Compound & Symmetry & Theory & Remark & Result \\
\hline
ordered Ga$_{0.8}$Al$_{0.2}$Sb & I$\bar{4}$m2, #119 & DFT-PBEsol & doubtful: the gap is so narrow that the bands may be inverted & conduction-band effective mass 0.02 m_e \\
La6CN2O3 & C2/m & DFT-PBEsol & - & E$_{form}$ -1.99 eV/atom \\